## monoclinic Y<sub>6</sub>C<sub>3</sub>Se<sub>2</sub>S (C2/m, no. 12)
GGA-PBEsol results
calculated band gap: 0.00 eV

## MoCo5 (Cmmm)
MACE-MPA-0 (machine-learned potential) results
volume per atom: 11.4 Å³/atom

## Nb2IrPd (P4/mmm)
HSE results
remark: doubtful: it includes the strain energy of another functional's geometry
formation energy from the elements: -0.55 eV/atom

## tetragonal AlCo<sub>2</sub>Ni (P4/mmm, no. 123)
GGA-PBEsol results
remark: without LO-TO splitting
maximum zone-center phonon frequency (no LO-TO splitting): 357 1/cm